When glassy SiO1.556N0.296 is calculated with r²SCAN with HSE06's shift (remark: a learned potential made the glass), the theoretical Tauc optical gap is 5.88 eV and the n(633 nm) is 1.549.
When glassy (In2O3)0.333(SiO2)0.4(WO3)0.267 is calculated with r²SCAN with HSE06's shift (remark: a learned potential made the glass), the theoretical Tauc optical gap is 4.11 eV and the n(633 nm) is 1.866.
We ran r²SCAN with HSE06's shift on glassy (GeO2)0.343(Ga2O3)0.143(SnO2)0.286(WO3)0.229 (remark: a learned potential made the glass) and found that its theoretical Tauc optical gap is 4.00 eV and its n(633 nm) is 1.847.
We ran r²SCAN with HSE06's shift on amorphous Si93Al7 oxynitride with 35% N (remark: a learned potential made the glass) and found that its theoretical Tauc optical gap is 5.30 eV and its n(633 nm) is 1.677.
We ran r²SCAN with HSE06's shift on amorphous Ge20P10Se40Te30 (remark: a learned potential made the glass; this method failed a lab check: Tauc gap, between like materials) and found that its theoretical Tauc optical gap is 1.03 eV.
When glassy (MgO)0.5(SiO2)0.5 is calculated with r²SCAN with HSE06's shift (remark: a learned potential made the glass), the theoretical Tauc optical gap is 5.84 eV and the n(633 nm) is 1.576.
We ran r²SCAN with HSE06's shift on amorphous Hf58La42 oxide (remark: a learned potential made the glass) and found that its theoretical Tauc optical gap is 5.32 eV and its n(633 nm) is 2.074.
When glassy (TiO2)0.73(TeO2)0.27 is calculated with r²SCAN with HSE06's shift (remark: a learned potential made the glass), the theoretical Tauc optical gap is 3.61 eV and the n(633 nm) is 2.330.
When amorphous Ge21Sb13S40Te26 is calculated with r²SCAN with HSE06's shift (remark: a learned potential made the glass; this method failed a lab check: Tauc gap, between like materials), the theoretical Tauc optical gap is 1.10 eV.
When glassy Si0.79Zr0.12Al0.09O0.82N0.757 is calculated with r²SCAN with HSE06's shift (remark: a learned potential made the glass), the theoretical Tauc optical gap is 4.02 eV and the n(633 nm) is 1.886.
When amorphous Ge50Sn14Sb5S31 is calculated with r²SCAN with HSE06's shift (remark: a learned potential made the glass; this method failed a lab check: Tauc gap, between like materials), the theoretical Tauc optical gap is 0.471 eV.
When glassy (SiO2)0.936(K2O)0.064 is calculated with r²SCAN with HSE06's shift (remark: a learned potential made the glass), the theoretical Tauc optical gap is 7.20 eV and the n(633 nm) is 1.467.